| Formula | System | Theory | Remark | Result |
|---|---|---|---|---|
| near-interface N vacancy complexed with 2 H atoms for Si3N4 on the polar faces of Al0.25Ga0.75N | 1.4 Å into the Al0.25Ga0.75N from interface 1, the metal face, (0001), of Al0.25Ga0.75N against Si3N4 | HSE | one site in one model; its depth differs with its charge; this method missed its lab check | thermodynamic charge-state transition energy (+1/-1) from the valence band top of Al0.25Ga0.75N 3.54 eV |
| N at the O site near the Al0.25Ga0.75N(0001) interface with Al2O3 on top | 2.9 Å into the amorphous Al2O3 from interface 2, the N face, (000-1), of Al0.25Ga0.75N against Al2O3, at a site bonded to 3 Al | r²SCAN | one site in one model; one charge is only metastable; includes a wider rearrangement of the stack; not converged with the cell's size; its depth differs with its charge; the same calculation in HSE06 missed its lab check | thermodynamic charge-state transition energy (+3/+2) from the valence band top of Al0.25Ga0.75N -0.12 eV |
| Se_N at an interfacial N dangling bond with three Ga back-bonds in SiO2 on the polar faces of Al0.25Ga0.75N | 1.1 Å into the Al0.25Ga0.75N from interface 2, the N face, (000-1), of Al0.25Ga0.75N against SiO2 | TASK | one site in one model; a metastable level in HSE06; the defect moves or rebonds away from this site; the same calculation in HSE06 missed its lab check | thermodynamic charge-state transition energy (+2/+1) from the valence band top of Al0.25Ga0.75N 0.93 eV; thermodynamic charge-state transition energy (+1/0) from the valence band top of Al0.25Ga0.75N 0.36 eV |